Simulation summary

When [B(C₂O₄)(OH)₂]⁻ in aqueous solution (tetrahedral, singlet, ligand bound by 2 carboxyl O; ligand, in any protonation state: oxalate) is calculated with B3LYP-D4/C-PCM with no outer waters, the maximum harmonic vibrational wavenumber is 3826 cm⁻¹.
We ran B3LYP-D4/C-PCM with no outer waters on [Fe(C₂H₄O₇P₂)(H₂O)₄]2- in aqueous media (octahedral, quintet, ligand bound by 2 phosphoryl O, protonated at alcohol O; ligand, in any protonation state: 1-hydroxyethane-1,1-diphosphonate) and found that its maximum harmonic vibrational wavenumber is 3837 cm⁻¹.